First-principles data

At the B2GP-PLYP-D3(BJ)//ωB97X-D3(BJ) level, the gas-phase dissociative electron attachment e⁻ + tmeda → (CH3)2NCHCH2N(CH3)2 + H⁻ (parent molecule: tetramethylethylenediamine) (remark: not checked against measurements) shows a 0 K thermochemical threshold energy of 3.18 eV.
At the LC-ωPBE-D3(BJ)/SMD//B3LYP-D4 level, the aqueous cleavage of the Si-O bond of Si(CH3)(OH)2-OSiH3 (a cluster model of a low-k organosilicate) by water (helped by H3PO4) (3 further explicit waters, etchant at 1 mol/L, associative path) (remark: this method missed its lab check) shows a ΔG‡(25 °C, largest rise from reactants or any earlier minimum) of 91.1 kJ mol⁻¹ and a decadic logarithm of the Eyring–Polanyi rate per bond in s⁻¹ at 25 °C with etchant at 1 mol dm⁻³ of -3.2.
According to a collision-limit estimate on ωB97M-V//PBE0-D3(BJ), the gas-phase reaction [Ba(OiPr)2]2 → 2 Ba(OiPr)2 (remark: not checked against measurements) has a log₁₀ of the upper-bound high-pressure-limit rate coefficient in s⁻¹ at 200 °C of -3.0, a log₁₀ of the upper-bound high-pressure-limit rate coefficient in s⁻¹ at 300 °C of 1.3 and a log₁₀ of the upper-bound high-pressure-limit rate coefficient in s⁻¹ at 400 °C of 4.3.
According to PBEsol, the band of the bend of SiH bonded to two Ge and Si (4 modes per cell) at the reacting site before the step Si-H* + Hf(NMe2)4 → Si-Hf(NMe2)3* + HNMe2 on H/Si0.5Ge0.5(100)-(2×1) with two H per dimer (one on each atom) (1.2 nm² cell) (remark: not checked against measurements; one random arrangement of the alloy) has an integrated IR absorption intensity per cell, polarised along the surface normal of 0.3 km/mol.
At the transition-state theory on r2SCAN+rVV10 level, the reaction Si-N + HF → Si-F + H-N of one molecule with one Si-N bond in amorphous Si28B24N54C8H10 cell representing SiBCN with 8 at.% H (at one 1.83 Å bond picked for a low product, with the attacked Si bonded to 3 N and 1 C, and the leaving N to 1 B and 2 Si at angles of 97° and 127° to the bond) (remark: not checked against measurements; the glass is a bond-switching model; this glass's gap and easiest reactions may be those of defects; no tunnelling or back reaction) shows a log10(k/s⁻¹) at 400 °C, with the molecule already next to the bond of 9.7, a reaction rate per bond at 400 °C in equilibrium with a gas reservoir at 1 bar (log10 of the value in s⁻¹) of 5.2, a log10(k/s⁻¹) at 900 °C, with the molecule already next to the bond of 10.9 and a reaction rate per bond at 900 °C in equilibrium with a gas reservoir at 1 bar (log10 of the value in s⁻¹) of 5.5.
According to HSE06-D3//r2SCAN+rVV10, EtOH adsorbed on fluorinated wurtzite ZnO(10-10), with 11.9 F per nm² (coverage 0.75 per nm², intact) (remark: not checked against measurements; the surface is metastable, as it has a lower form) has an adsorbate binding energy Eb (more negative = stronger binding) of -0.98 eV.
At the ωB97M-V/SMD//B3LYP-D4 with 12 explicit outer waters level, the aqueous equilibrium [Bi(H2O)8]³⁺ + C6H5O7³⁻ ⇌ [Bi(C6H5O7)(H2O)4] + 4 H2O (ligand, in any protonation state: citrate) (remark: this method missed its lab check; the method's mean absolute error on like measurements is 1.8 log units) shows a log10 of the stability constant at 25 °C of 17.3 and a standard Gibbs energy of reaction (ΔrG°) at 25 °C of -98.8 kJ mol⁻¹.
At the scalar-relativistic PBE0 level, an isolated neutral Ca–Hg atom pair (lowest electronic state found, head-on collision, by centre-of-mass energy) (remark: not checked against measurements) shows a classical turning point at 1 eV of 2.527 Å, a classical turning point at 3 eV of 2.191 Å, a classical turning point at 10 eV of 1.784 Å, a classical turning point at 30 eV of 1.449 Å, a classical turning point at 100 eV of 1.129 Å and a classical turning point at 300 eV of 0.874 Å.
At the LDA level, wurtzite AlN with Ca on 25% of the cation sites and Ge on 25% of the cation sites (stress-free, one quasi-random Al24Ca12Ge12N48 cell) (remark: the same calculation in r2SCAN+rVV10 missed its lab check) shows an ordinary component of the high-frequency dielectric tensor, E ⊥ c of 5.31 and an ε∞ parallel to c of 5.41.
At the PBEsol on HSE06 geometries level, the (H_i–H_i) defect complex in rock-salt magnesium oxide (charge +1, spin 1/2, about D2h symmetry, nucleus: O with 6 Mg at 2.09 to 2.11 Å, 2.75 Å from the atom with the most spin, mean of 2 alike) (remark: this charge is never the stable one) shows a ¹⁷O Fermi contact term of -9.82 MHz, a ¹⁷O dipolar hyperfine coupling T (A∥ = a_iso + 2T) of -1.80 MHz, a ¹⁷O quadrupole coupling constant of 0.33 MHz and a N↑ − N↓ in the atom's Voronoi cell of 0.012 electrons.
At the scalar-relativistic MP2 level, an isolated neutral Zn–Hg atom pair (lowest electronic state found, relative to the separate atoms) (remark: not checked against measurements) shows an interaction energy at a separation of 0.8 Å of 505.8 eV, an interaction energy at a separation of 0.9 Å of 313.3 eV, an interaction energy at a separation of 1 Å of 199.5 eV, an interaction energy at a separation of 1.1 Å of 128.3 eV, an interaction energy at a separation of 1.2 Å of 82.27 eV and an interaction energy at a separation of 1.3 Å of 53.16 eV.
At the harmonic transition-state theory on rev-vdW-DF2 level, the decomposition of adsorbed SiH2N(C(CH3)(NCH3))(CH3) to adsorbed SiHN(C(CH3)(NCH3))(CH3) and an adsorbed hydrogen atom on the silicon-terminated (111) surface of NiSi2 (remark: this method missed its lab check on barriers) shows a log10 of the rate constant of the forward reaction in s⁻¹ at 200 °C of 7.4, a log10 of the rate constant of the forward reaction in s⁻¹ at 300 °C of 8.3, a log10 of the rate constant of the forward reaction in s⁻¹ at 400 °C of 9.0 and a log10 of the reverse reaction rate per site in s⁻¹ at unit coverages and 300 °C of 8.2.
At the PBE0-D3(BJ) level, the gas-phase reaction Be(NMe2)2 → BeH(NMe2) + MeN=CH2 (remark: not checked against measurements; the saddle lies below the separated products) shows a one-step activation enthalpy at 298 K of 166.7 kJ mol⁻¹ and an entropy of activation at 298 K and 1 bar (one step) of 6 J/(mol K).
According to r2SCAN, an Al atom (bonded to 3 O at 1.80 to 1.86 Å and 2 Pt at 2.45 to 2.83 Å; 2.2 Å into the amorphous Al2O3 from the electrode's outer plane) in a stack of Pt(111)/amorphous Al2O3/Pt(111) stack (remark: one small model of the interface) has a q_Bader(Al) in the ground state of 2.47 e and a core-hole-induced increase in on-site electron occupation for bands within about 1 eV of EF of 0.04.
At the ωB97M-V//ωB97X-D3(BJ) level, the electron-induced ion-pair dissociation of gaseous InH2(AsH3) into AsH3⁺ and InH2⁻ (remark: not checked against measurements) shows a 0 K thermochemical threshold energy of 8.58 eV.
According to LC-ωPBE-D3(BJ)/SMD//B3LYP-D4, the aqueous cleavage of the Si-N bond of Si(NHSiH3)3-NH2 (a cluster model of silicon nitride) by water (helped by H3PO4) (3 further explicit waters, etchant at 1 mol/L, associative path) (remark: this method missed its lab check) has a G(product complex) − G(separated reactants) at 25 °C of -68.2 kJ mol⁻¹.